compound & symmetry & system & functional & remark & result \\
\hline
CdHgZn2Se4 & P-42m & neutral Se vacancy, 32-atom cell & DFT (PBEsol) & - & mean radial shift ⟨Δr⟩ of the defect's first neighbours (negative if inward) -0.138 Å; largest displacement of a host atom 1.217 Å \\
In₂Ga₂S₃Te & P3m1 & neutral In vacancy defect (VIn) (site 1 of 2), supercell of 32 atoms & r2SCAN+D3(BJ) & - & mean radial shift ⟨Δr⟩ of the defect's first neighbours (negative if inward) -0.059 Å; largest displacement of a host atom 0.746 Å \\
ZrTaSe₂Te₂ & P-3m1 & neutral Ta-on-Te antisite defect (TaTe), supercell of 24 atoms & r2SCAN+D3(BJ) & - & mean radial shift ⟨Δr⟩ of the defect's first neighbours (negative if inward) -0.372 Å; largest displacement of a host atom 0.374 Å \\
NiAgCu2Al6 & Cm & neutral Ag-on-Al antisite (site 3 of 6), 30-atom cell & DFT (r2SCAN) & - & mean radial shift ⟨Δr⟩ of the defect's first neighbours (negative if inward) 0.034 Å; largest displacement of a host atom 0.178 Å \\
SrCuAs & I4₁md & neutral Cu vacancy defect (VCu), supercell of 54 atoms & DFT (r2SCAN) & - & mean radial shift ⟨Δr⟩ of the defect's first neighbours (negative if inward) 0.107 Å; largest displacement of a host atom 0.129 Å \\
MgCdSn₄O₆ & Cm & neutral O vacancy defect (VO) (next to 1 Mg and 3 Sn), supercell of 36 atoms & r2SCAN+D3(BJ) & - & mean radial shift ⟨Δr⟩ of the defect's first neighbours (negative if inward) 0.007 Å; largest displacement of a host atom 0.238 Å \\
Ba7Bi3O2 & I4/mmm & neutral Bi vacancy (9-fold site), 24-atom cell & DFT (r2SCAN) & - & mean radial shift ⟨Δr⟩ of the defect's first neighbours (negative if inward) -0.066 Å; largest displacement of a host atom 0.467 Å \\
Mg₁₄YSn & P-6m2 & neutral Mg vacancy defect (VMg) (next to 12 Mg), supercell of 32 atoms & DFT (r2SCAN) & - & mean radial shift ⟨Δr⟩ of the defect's first neighbours (negative if inward) -0.024 Å; largest displacement of a host atom 0.091 Å \\
MgCd₅S₄Te₂ & Cm & neutral S vacancy defect (VS) (site 2 of 4), supercell of 36 atoms & DFT (r2SCAN) & - & mean radial shift ⟨Δr⟩ of the defect's first neighbours (negative if inward) -0.218 Å; largest displacement of a host atom 0.735 Å \\
Ga2BiSbO8 & Cmmm & neutral Ga vacancy, 48-atom cell & DFT (r2SCAN) & - & mean radial shift ⟨Δr⟩ of the defect's first neighbours (negative if inward) 0.093 Å; largest displacement of a host atom 0.186 Å \\
Sc₈RuCu₂ & P-1 & neutral Sc vacancy defect (VSc) (next to 1 Cu and 1 Ru), supercell of 33 atoms & DFT (r2SCAN) & doubtful: a label or description may not fit the structure that was computed & mean radial shift ⟨Δr⟩ of the defect's first neighbours (negative if inward) 0.098 Å \\
PbCd₃Se₃Te & Pmm2 & neutral Cd vacancy defect (VCd) (next to 2 Se and 2 Te), supercell of 32 atoms & hybrid DFT (HSE06) & - & mean radial shift ⟨Δr⟩ of the defect's first neighbours (negative if inward) -0.429 Å; largest displacement of a host atom 0.991 Å \\
ScCu₂InO₄ & R-3m & neutral Cu-on-In antisite defect (CuIn), supercell of 32 atoms & DFT (PBEsol) & - & mean radial shift ⟨Δr⟩ of the defect's first neighbours (negative if inward) -0.083 Å; largest displacement of a host atom 0.133 Å \\
Sc₃GaAl₄N₈ & Cm & neutral N vacancy defect (VN) (site 2 of 8), supercell of 32 atoms & DFT (r2SCAN) & - & mean radial shift ⟨Δr⟩ of the defect's first neighbours (negative if inward) -0.025 Å; largest displacement of a host atom 0.098 Å \\
BaBr₂F₈ & I-4 & neutral Br vacancy defect (VBr), supercell of 44 atoms & DFT (r2SCAN) & - & mean radial shift ⟨Δr⟩ of the defect's first neighbours (negative if inward) -0.145 Å; largest displacement of a host atom 1.372 Å \\
Zr₆InAl & Pm-3 & neutral In vacancy defect (VIn), supercell of 32 atoms & DFT (r2SCAN) & - & mean radial shift ⟨Δr⟩ of the defect's first neighbours (negative if inward) -0.022 Å; largest displacement of a host atom 0.022 Å \\
Ru₂Cl₅I & Amm2 & neutral Cl vacancy defect (VCl) (site 3 of 3), supercell of 32 atoms & r2SCAN+rVV10 & - & mean radial shift ⟨Δr⟩ of the defect's first neighbours (negative if inward) 0.109 Å; largest displacement of a host atom 0.254 Å \\
RhNi5In3Sn3 & Pmm2 & neutral Sn vacancy (next to 3 In, 4 Ni and 2 Rh), 24-atom cell & DFT (r2SCAN) & - & mean radial shift ⟨Δr⟩ of the defect's first neighbours (negative if inward) -0.037 Å; largest displacement of a host atom 0.382 Å \\
Pb₇HgTe₈ & Pmmm & neutral Pb vacancy defect (VPb) (site 4 of 4), supercell of 32 atoms & DFT (r2SCAN) & - & mean radial shift ⟨Δr⟩ of the defect's first neighbours (negative if inward) -0.014 Å; largest displacement of a host atom 0.191 Å \\
AgAuS2 & P21/c & neutral Ag vacancy, 32-atom cell & DFT (r2SCAN) & - & mean radial shift ⟨Δr⟩ of the defect's first neighbours (negative if inward) 0.166 Å; largest displacement of a host atom 0.259 Å \\
GaAl₃N₄ & I-42m & neutral Al vacancy defect (VAl) (site 1 of 2), supercell of 40 atoms & DFT (r2SCAN) & - & mean radial shift ⟨Δr⟩ of the defect's first neighbours (negative if inward) 0.216 Å; largest displacement of a host atom 0.216 Å \\
La3IrAu & Cmcm & neutral Ir-on-La antisite (4-fold site), 30-atom cell & DFT (r2SCAN) & - & mean radial shift ⟨Δr⟩ of the defect's first neighbours (negative if inward) -0.258 Å; largest displacement of a host atom 0.782 Å \\
PtPdAgGa & P4mm & neutral Ga vacancy defect (VGa), supercell of 32 atoms & DFT (r2SCAN) & - & mean radial shift ⟨Δr⟩ of the defect's first neighbours (negative if inward) -0.046 Å; largest displacement of a host atom 0.116 Å \\
CaMgNiGe₂ & I-4m2 & neutral Mg-on-Ni antisite defect (MgNi), supercell of 25 atoms & DFT (r2SCAN) & - & mean radial shift ⟨Δr⟩ of the defect's first neighbours (negative if inward) 0.146 Å; largest displacement of a host atom 0.159 Å \\
Pt₂Pd₄GeSi₂ & P1 & neutral Ge-on-Si antisite defect (GeSi) (site 2 of 2), supercell of 27 atoms & DFT (r2SCAN) & - & mean radial shift ⟨Δr⟩ of the defect's first neighbours (negative if inward) 0.042 Å; largest displacement of a host atom 0.060 Å \\
V2S & P4/nmm & neutral S-on-V antisite (14-fold site), 24-atom cell & r2SCAN+D3(BJ) & - & mean radial shift ⟨Δr⟩ of the defect's first neighbours (negative if inward) 0.025 Å; largest displacement of a host atom 0.164 Å \\
Ta₂PdAl₃ & P6₃/mmc & neutral Al-on-Pd antisite defect (AlPd), supercell of 36 atoms & DFT (r2SCAN) & doubtful: the result may have an error that comes from the set-up or the analysis & mean radial shift ⟨Δr⟩ of the defect's first neighbours (negative if inward) 0.069 Å \\
BaCu₂Sb₂ & P4/nmm & neutral Sb vacancy defect (VSb) (4-fold site), supercell of 30 atoms & DFT (r2SCAN) & - & mean radial shift ⟨Δr⟩ of the defect's first neighbours (negative if inward) 0.165 Å; largest displacement of a host atom 0.182 Å \\
Cd₅ZnSe₄Te₂ & Cm & neutral Se vacancy defect (VSe) (site 3 of 4), supercell of 36 atoms & hybrid DFT (HSE06) & - & mean radial shift ⟨Δr⟩ of the defect's first neighbours (negative if inward) -0.276 Å; largest displacement of a host atom 0.736 Å \\
Au₅In₃ & Cmcm & neutral In vacancy defect (VIn) (9-fold site), supercell of 32 atoms & DFT (r2SCAN) & - & mean radial shift ⟨Δr⟩ of the defect's first neighbours (negative if inward) -0.042 Å; largest displacement of a host atom 0.162 Å \\
Ga₃AlN₂As₂ & Pm & neutral Al-on-As antisite defect (AlAs) (next to 1 Al and 3 Ga), supercell of 32 atoms & DFT (r2SCAN) & - & mean radial shift ⟨Δr⟩ of the defect's first neighbours (negative if inward) -0.088 Å; largest displacement of a host atom 0.573 Å \\
AgAuSn & F-43m & neutral Sn vacancy defect (VSn), supercell of 24 atoms & DFT (r2SCAN) & - & mean radial shift ⟨Δr⟩ of the defect's first neighbours (negative if inward) 0.049 Å; largest displacement of a host atom 0.073 Å \\